First-principles data

compound & space group & system & theory & remark & result \\
\hline
rhombohedral Ba₃Bi₄O₉ & R32 & - & GAM & - & mean electron mass 1.86 electron masses \\
rhombohedral ordered AlTe₀.₂₅Se₀.₂₅S₀.₅ & R3m & - & rVV10 & - & energy of formation -0.73 eV per atom \\
PtGeSi & P-62m & - & vdW-DF3-opt1 & - & density of states within about 0.2 eV of the Fermi level 0.347 states/eV per atom \\
rhombohedral C₅Sb₄ & R3c & - & HSE06+D3(BJ) & - & calculated smallest direct gap 0.488 eV \\
tetragonal Cd₄Zn₂Al & I4/mmm & on the lattice of Au4Zn2Al & HISS+SOC & - & density of states within about 0.2 eV of the Fermi level 0.283 states/eV per atom \\
monoclinic Ti₂MoAl₂ & C2/m & - & AM05 & - & density of states within about 0.2 eV of the Fermi level 0.693 states/eV per atom \\
MgZnSSe & Pmm2 & at 0.5 GPa & PBEsol & without LO-TO splitting & top optical phonon 348 cm⁻¹ \\
tetragonal HfTiNbGa & P4mm & - & r2SCAN & - & lowest optical phonon at the zone centre (negative if imaginary) 129.9 cm⁻¹ \\
tetragonal SrHfPd₂ & P4/mmm & - & r2SCAN & - & calculated band gap 0.00 eV \\
Ti2PdAl3 & R-3m & - & PBEsol & - & volume 15.5 Å³ per atom \\
rhombohedral CdAlBiSe & R3m & - & PET-OMAD-S (machine-learned potential) & - & bulk modulus 44 GPa \\
Al5N2As2Sb & R3m & - & HLE17 & doubtful & density of states within about 0.2 eV of the Fermi level 0.056 states/eV per atom \\
orthorhombic BaAgO₂ & Cmmm & - & MACE-MPA-0 (machine-learned potential) & - & energy of formation -1.44 eV per atom \\
orthorhombic Hf₂Mo & Cmcm & on the lattice of Ta2Mo & MACE-MPA-0 (machine-learned potential) & without LO-TO splitting & top optical phonon 197 cm⁻¹ \\
hexagonal La₃PdAl₃Si₂ & P6̄2m & - & MS1 & - & volume 21.9 Å³ per atom \\
trigonal TaTiC & P31m & - & HSE06 & - & calculated band gap 0.00 eV \\